In3AsSb2 (Imm2), (010) surface, 6.8 Å film by GGA-PBEsol => calculated energy gap 0.22 eV
GeO2, (101) film, about 7 Å thick, with S for the outermost O by GGA-PBE => electron affinity (EA) 5.15 eV
InGaAsSb (R3m), (11-20) surface, 4.4 Å film by GGA-PBE => electron affinity (EA) 3.75 eV
SnGeSe2 (No. 26), sheet, 1 ML by HSE06@PBE => calculated minimum vertical band gap 1.701 eV
In2Al5AsSb3P3 (No. 8) by PET-MAD-S 1.6 (machine-learned potential) => ΔEf -0.40 eV per atom
rhombohedral MoS2, sheet, 1 ML by DFT-LDA => electron affinity (EA) 4.52 eV [expt.: MoS2 (P63/mmc): electron affinity = 4 eV]
In2AlGaO6 (No. 6) by GGA-PBE (remark: doubtful) => hole effective mass (harmonic mean over directions) 1.970 m_0
TiPdSi2 (010) (No. 26), t_film = 9.5 Å by GGA-PBE => work function φ 4.64 eV